We ran r²SCAN+rVV10 on the reaction S-S + CH3OH → S-OCH3 + H-S of one molecule with one S-S bond in GeS2 in the amorphous state (at one 2.06 Å bond picked for a low product, with the attacked S bonded to 1 S and 1 Ge, and the leaving S to 1 S and 1 Ge at an angle of 95° to the bond, in the product) (remark: a learned potential made the glass) and found that its S(attacked)–S(leaving) distance is 3.47 Å, its distance from the molecule-derived O to the attacked S site is 1.65 Å, its separation of the migrating hydrogen from the molecule-derived oxygen is 5.48 Å and its distance between the leaving S and the transferred H is 1.35 Å.